At the r²SCAN with half a core hole level, an O atom (neighbours Ga at 1.77 Å (which has 3 O), Zn at 1.96 Å (4 O), Zn at 2.02 Å (4 O); 1.86 Å from the defect) at an O vacancy (charge +2; the missing O was bonded to 1 Ga and 2 Zn; nearest metals Zn at 2.0 Å, Ga at 2.0 Å, Zn at 2.5 Å, Zn at 3.2 Å and Ga at 3.2 Å) in amorphous oxide of Ga and Zn in the atomic ratio 1:5 (1 eV broadening, energies calibrated against the measured ZnO peak) (remark: such values missed their lab check; a learned potential made the glass) shows an onset of the O K-edge absorption (where the cross-section reaches 0.25 Mb) of 531.04 eV, a centroid of the O K-edge absorption (over 528 to 548 eV) of 538.82 eV, a peak energy of the O K-edge absorption (1st of 5 peaks) of 532.6 eV, a peak energy of the O K-edge absorption (2nd of 5 peaks) of 534.8 eV, a peak energy of the O K-edge absorption (3rd of 5 peaks) of 537.4 eV and a peak energy of the O K-edge absorption (4th of 5 peaks) of 542.7 eV.